Simulation summary

Calculations on Pb substituting for In in In2Se (P-3m1) (1 in 18) with PBEsol yield a substitution energy E_sub of 0.26 eV.
Calculations on the neutral zirconium vacancy (13-fold site) in Sc3ZrO (Cm) (30-atom cell) with HSE06 yield a density of states within about 0.4 eV of the Fermi energy of 0.727 states/eV per atom.
With WC, we obtain for the neutral hydrogen interstitial in ordered In0.2Ga0.2Al0.6P (Cm) (30-atom cell) a computed widest band gap in the vicinity of the Fermi level of 0.733 eV and a computed HOMO-LUMO energy gap ΔE_HL of 0.000 eV.
With MACE-MPA-0 (machine-learned potential), we obtain for Ga substituting for Al (site 1 of 6) in TaNb3Al12 (P2/m) (1 in 24) a substitution energy E_sub of 0.14 eV.
Calculations on a neutral Au vacancy (8-fold site) in Sr2Au3Ga4Bi (P-4m2) (30-atom cell) with r2SCAN+D4 yield a density of states within about 0.4 eV of the Fermi energy of 0.337 states/eV per atom.
With PBEsol, we obtain for ordered K1.75Li0.25O (P-43m) an average electron effective mass of 0.41 m₀.
Calculations on a (100)-oriented In3AsSSe2 surface (Pmn21) (4.1 Å film) with HSE06 yield an electron affinity (EA) of 3.49 eV.
Calculations on a neutral Sb vacancy (5-fold site) in a sheet of BiSb2GaSe6 (20-atom cell, from the pure elements) with GAM (remark: doubtful: it includes the strain energy of another functional's geometry) yield an energy of formation of 0.08 eV.